DFT results

According to LDA, lanthanum monoantimonide (P6₃/mmc) has a formation energy of -1.11 eV/atom. Measurements on LaSb (NaCl type, Fm-3m) find a formation enthalpy of -70.8 kcal/mol. At the PBEsol level, intermetallic IrNiCu₃Al₅ (P4mm) shows a formation energy of -0.44 eV/atom. According to PET-OMat-S (machine-learned potential), Cd3 Pb1 Se2 Te2 (Fmm2) has a bulk modulus of 33 GPa. At the HSE06 level, strontium tin oxide (P6₃mc) (pressure: 15 GPa) shows a calculated band gap of 4.58 eV. As measured, SrSnO3 (orthorhombic perovskite, Pnma) at ambient pressure has a band gap of 4.27 eV (indirect). According to HSE06+BSE, KBiSn2O6 (R3) (on the lattice of KBiTi2O6) has a median energy of the optical transitions of 7.492 eV. At the r²SCAN level, Hg4 Mn1 Se4 Te1 (I-4) shows a density of states within about 0.2 eV of the Fermi level of 0.030 states/eV per atom, a spin polarisation near the Fermi level of 88.65 %, a largest spin moment on one atom of 4.419 μB and an orbital moment of the most magnetic element of 0.009 μB. According to rSCAN, WMn₂AlB₄ (tungsten manganese aluminum boride) (Pmmm) has a density of states within about 0.2 eV of the Fermi level of 0.345 states/eV per atom, a spin polarisation near the Fermi level of -39.21 % and a largest spin moment on one atom of 2.077 μB. At the MACE-MPA-0 (machine-learned potential) level, intermetallic MoAu₅ (P-62m) (+2% (0001) biaxial strain) shows a volume of 17.9 Å³/atom. According to r²SCAN, Ta6PdAu (P4/mmm) has a density of 16.44 g/cm³, a mean distance to the nearest neighbour of 2.826 Å, a lattice constant a of 3.338 Å, a lattice constant c of 25.18 Å and a mean distance from the Pd site to its 14 nearest neighbours of 3.024 Å. At the PET-MAD-S 1.6 (machine-learned potential) level, intermetallic La₄Ir₃Zn (Pmm2) (under uniaxial strain of +4.5% in the [100] direction) shows a volume of 24.5 Å³/atom. According to SOGGA, Zr₄ZnCdN (zirconium zinc cadmium nitride) (P-1) (fixed Zr₄ZnCdO cell) has a density of states within about 0.4 eV of the Fermi level of 0.779 states/eV per atom. According to GFN1-xTB (tight binding), SnGe (P63mc) has a lowest optical phonon at the zone centre (negative if imaginary) of 27.45 cm⁻¹. According to HSE06, CO2 (P42/mnm) (at 1 GPa) has a calculated smallest direct gap of 9.112 eV. At the PBEsol level, RbNaRuF₆ (rubidium sodium ruthenium fluoride) (P312) shows a volume of 18.3 Å³/atom. At the PBEsol level, CaCrCoC2 (I-4m2) (spins parallel) (remark: doubtful) shows a largest spin moment on one atom of 0.225 μB. According to LDA, zirconium disulphide (R-3m) (remark: doubtful: it includes the strain energy of another functional's geometry) has a formation energy of -1.86 eV/atom. In the lab, ZrS2 (P-3m1) shows a formation enthalpy of -135.3 kcal/mol (298 K). According to PBEsol, S1 Se1 Te2 Zn4 (Cm) (under uniaxial strain of +1.6% in the [001] direction) has a hole mass (harmonic mean over directions) of 0.242 m_e, an energy relative to the unstrained cell of 1.278 meV/atom and a uniaxial stress, positive in tension of 1.137 GPa. At the PBEsol level, intermetallic TiMo₅ (Cmmm) (fixed HfMo₅ cell) shows a density of states within about 0.2 eV of the Fermi level of 0.488 states/eV per atom, a shear modulus (Hill average) of 96.26 GPa, a Young's modulus (Hill average) of 250.0 GPa, a Poisson's ratio (Hill average) of 0.299, a longitudinal speed of sound in a polycrystal of 6.058 km/s and a transverse speed of sound in a polycrystal of 3.246 km/s. According to HSE06, Hf1 Se5 Te5 Zr4 (P3m1) (fixed HfTi₄Se₅Te₅ cell) has a density of states within about 0.4 eV of the Fermi level of 0.198 states/eV per atom. According to PET-OMat-S (machine-learned potential), Sr₂FeIr₄Ge₃ (strontium iron iridium germanide) (P-4m2) (under uniaxial strain of +1.5% in the [110] direction) has a volume of 19.0 Å³/atom. At the EAM (force field) level, intermetallic Ni₄Pt₄Cu (I4/mmm) shows a volume of 12.4 Å³/atom. According to HSE12, HSF (P212121) has a calculated smallest direct gap of 4.119 eV. According to vdW-DF2, intermetallic Y₃Ni₄Zn₂ (C2/m) (remark: doubtful: it includes the strain energy of another functional's geometry) has a formation energy of -0.41 eV/atom. According to HSE06, intermetallic Ti₄Ru₃ (R-3) (remark: doubtful: it includes the strain energy of another functional's geometry) has a formation energy of -0.81 eV/atom. At the LDA level, CsKNaAs (cesium potassium sodium arsenide) (P-3m1) (fixed CsKNaP cell) shows a calculated smallest direct gap of 0.587 eV. According to optB88-vdW, B2 C1 Rh2 Y1 (I4/mmm) (remark: without LO-TO splitting) has a highest zone-center phonon frequency of 1280 cm-1. At the PBEsol level, CdOsBr₆ (cadmium osmium bromide) (R-3) (remark: doubtful: the cells may be in different spin or electronic states, so their differences needn't come from the stated change) shows a density of states within about 0.2 eV of the Fermi level of 0.821 states/eV per atom. According to HSE06, Na₂PbI₄ (sodium lead iodide) (Imma) (ordered Imma structure with 62% unlike-atom pairs) has a formation energy of -1.13 eV/atom. According to HSE06, As1 K1 Na2 O4 (I-42m) has a volume of 15.3 Å³/atom. At the r2SCAN+rVV10 level, HgSnS (mercury tin sulfide) (Cmcm) (pressure: 2 GPa) shows a longest distance from Hg to its first shell of neighbours of 2.908 Å and a change in volume of -6.563 %. According to HSE06, Hf5AlC2 (P-6m2) (remark: doubtful: it includes the strain energy of another functional's geometry) has a formation energy of -0.70 eV/atom. At the PET-MAD-S 1.6 (machine-learned potential) level, Ba1 Se1 Sr1 Te1 (R3m) shows an elastic constant C44 of 29.40 GPa, a Poisson's ratio (Hill average) of 0.248, a longitudinal speed of sound in a polycrystal of 3.716 km/s, a transverse speed of sound in a polycrystal of 2.151 km/s and an elastic Debye temperature of 213.7 K.